First-principles data

WC predicts that Ru (ruthenium) (Fm-3m) has a density of states at the Fermi level of 1.107 states/eV per atom and a mean Fermi velocity of 6.633 10⁵ m/s.
AM05 predicts that Ti4In2BO (P-3m1) has a density of states at the Fermi level of 0.556 states/eV per atom.
DFT-r2SCAN predicts that Ga3AsSb2 (P3m1) has a density of states at the Fermi level of 0.015 states/eV per atom.
DFT-PBE predicts that TiAs (P63/mmc) has a density of states at the Fermi level of 0.906 states/eV per atom, a spin polarisation near the Fermi level of 5.17 % and a largest spin moment on one atom of 0.167 μB.
DFT-r2SCAN gives AlB2-type magnesium diboride (P6/mmm) (uniaxially strained by +4.5% along [1-100]) a density of states at the Fermi level of 0.218 states/eV per atom, a mean Fermi velocity of 8.842 10⁵ m/s, an energy relative to the unstrained cell of 24.30 meV/atom and a uniaxial stress, positive in tension of 17.92 GPa.
r²SCAN+rVV10 gives CoPd3Si4 (Pm) a density of states at the Fermi level of 0.247 states/eV per atom.
DFT-PBE gives a two-dimensional (2D) nanosheet of TaS2 (tantalum disulfide) a density of states at the Fermi level of 0.472 states/eV per atom.
DFT-PBEsol gives Al (Im-3m) a density of states at the Fermi level of 0.415 states/eV per atom, a mean Fermi velocity of 16.42 10⁵ m/s and an energy relative to the fcc structure of 104.2 meV/atom.
DFT-PBE gives SiGe (P6_3/mmc) a density of states at the Fermi level of 0.353 states/eV per atom and a mean Fermi velocity of 11.29 10⁵ m/s.
DFT-PBE gives PtCo3GeSi3 (Pm) ((001)-plane biaxial strain: +2.4%) a density of states at the Fermi level of 0.409 states/eV per atom, an energy relative to the unstrained cell of 13.20 meV/atom and a mean in-plane stress, positive in tension of 6.385 GPa.
DFT-PBEsol predicts that Ga3SbN4 (P3m1) (lattice parameters set to Ga3AlN4 values) has a density of states at the Fermi level of 0.215 states/eV per atom.
DFT-r2SCAN predicts that CsYGa4H4 (P2/m) has a density of states at the Fermi level of 0.071 states/eV per atom.
DFT-PBEsol predicts that HfReS2Se2 (P3m1) (lattice parameters set to MoReS2Se2 values) has a density of states at the Fermi level of 0.810 states/eV per atom.
DFT-r2SCAN predicts that ZnCdO2 (P4/mmm) has a density of states at the Fermi level of 0.012 states/eV per atom.
DFT-PBE predicts that Ti4Al2CO (P-3m1) has a density of states at the Fermi level of 0.391 states/eV per atom.
DFT-PBE gives Pt (platinum) a density of states at the Fermi level of 1.867 states/eV per atom and a mean Fermi velocity of 4.310 10⁵ m/s.
DFT-r2SCAN predicts that Ge2Ga2Te5 (P-3m1) has a density of states at the Fermi level of 0.331 states/eV per atom.
r²SCAN+rVV10 gives Sn2PI (Pmc2_1) a density of states at the Fermi level of 0.218 states/eV per atom.
PBE+D3(BJ) gives HfSnS2Se2 (P2/m) ((100)-plane biaxial strain: +0.5%) a density of states at the Fermi level of 0.141 states/eV per atom, an energy relative to the unstrained cell of 0.471 meV/atom and a mean in-plane stress, positive in tension of 0.611 GPa.
DFT-PBEsol predicts that PbGe (P6_3/mmc) (at a pressure of 4.5 GPa) has a density of states at the Fermi level of 0.536 states/eV per atom.
DFT-PBEsol gives Cu2CdSnSe4 (copper cadmium tin selenide) (P-3m1) (at a pressure of 5 GPa) (remark: doubtful) a density of states at the Fermi level of 0.547 states/eV per atom.
PW91 predicts that PdPtGeSi (Pm) (-4.5% biaxial strain in the (100) plane) has a density of states at the Fermi level of 0.265 states/eV per atom.
DFT-PBE predicts that Pd2HgAg (C2/m) ((010)-plane biaxial strain: -1%) has a density of states at the Fermi level of 0.502 states/eV per atom, an energy relative to the unstrained cell of 1.879 meV/atom and a mean in-plane stress, positive in tension of -1.576 GPa.
AM05 gives NiSi2 (nickel disilicide) (I4/mmm) a density of states at the Fermi level of 0.573 states/eV per atom, a mean Fermi velocity of 6.329 10⁵ m/s, a shear modulus (Hill average) of 20.70 GPa, a Young's modulus (Hill average) of 59.46 GPa, an energy relative to the fluorite structure of 354.0 meV/atom and a Poisson's ratio (Hill average) of 0.436.